## N₂Tb₄Te₃ (Pnna, No. 52)
HSE results
remark: 4f levels left out
calculated minimum vertical gap between the valence and conduction bands: 2.26 eV
calculated energy gap including spin-orbit interaction: 2.03 eV
calculated direct gap Eg,dir with spin-orbit coupling included: 2.17 eV

## C₂H₇NO₃S (P2₁/c, No. 14)
r2SCAN+rVV10 results
calculated minimum vertical gap between the valence and conduction bands: 6.59 eV

## Ag₂CsI₃ (Pnma, No. 62)
r2SCAN+rVV10 results
calculated minimum vertical gap between the valence and conduction bands: 2.75 eV
calculated energy gap including spin-orbit interaction: 2.50 eV

## EuI₃O₉ (P2₁/c, No. 14)
HSE results
calculated minimum vertical gap between the valence and conduction bands: 2.68 eV

## AgCl₆Na₂Sc (R3, No. 146)
HSE results
calculated minimum vertical gap between the valence and conduction bands: 4.70 eV
calculated energy gap including spin-orbit interaction: 4.55 eV

## Ba₃HfO₉Ti₂ (P-3m1, No. 164)
HSE results
calculated minimum vertical gap between the valence and conduction bands: 3.80 eV
calculated energy gap including spin-orbit interaction: 3.65 eV
calculated direct gap Eg,dir with spin-orbit coupling included: 3.72 eV

## C₁₂H₃₂Au₂Cl₈N₂O₆ (P-1, No. 2)
r2SCAN+rVV10 results
calculated minimum vertical gap between the valence and conduction bands: 1.48 eV
calculated energy gap including spin-orbit interaction: 1.51 eV

## CeClN (R-3m, No. 166)
HSE results
calculated minimum vertical gap between the valence and conduction bands: 2.24 eV
calculated energy gap including spin-orbit interaction: 2.13 eV

## AsCaMgPSr (Cmc2₁, No. 36)
GW (G0W0 from r2SCAN) results
calculated minimum vertical gap between the valence and conduction bands: 2.46 eV
spectral weight of the quasiparticle peak at the VBM: 0.76
renormalisation factor Z at the conduction-band minimum: 0.79
calculated energy gap including spin-orbit interaction: 2.22 eV
calculated direct gap Eg,dir with spin-orbit coupling included: 2.44 eV

## C₁₀H₆Cd₂O₁₀ (C2/c, No. 15)
r2SCAN+rVV10 results
calculated minimum vertical gap between the valence and conduction bands: 3.19 eV

## Rb2CdHf3O8 (R3m)
HSE results
calculated minimum vertical gap between the valence and conduction bands: 5.11 eV
calculated energy gap including spin-orbit interaction: 4.79 eV
calculated direct gap Eg,dir with spin-orbit coupling included: 5.10 eV

## Cl₇TiTl₃ (Cm, No. 8)
HSE results
calculated minimum vertical gap between the valence and conduction bands: 2.53 eV
calculated energy gap including spin-orbit interaction: 2.46 eV
calculated direct gap Eg,dir with spin-orbit coupling included: 2.53 eV

## C₂₀H₁₈OS (P2₁, No. 4)
HSE results
calculated minimum vertical gap between the valence and conduction bands: 3.56 eV
calculated energy gap including spin-orbit interaction: 3.51 eV

## lithium pyrophosphate (P2₁/c, No. 14)
HSE results
calculated minimum vertical gap between the valence and conduction bands: 7.81 eV
calculated energy gap including spin-orbit interaction: 7.74 eV

## O₄PuYb (R-3m, No. 166)
HSE results
calculated minimum vertical gap between the valence and conduction bands: 2.96 eV

## C₄H₄O₄N₂ (P2₁/c, No. 14)
HSE results
calculated minimum vertical gap between the valence and conduction bands: 2.84 eV
calculated energy gap including spin-orbit interaction: 2.84 eV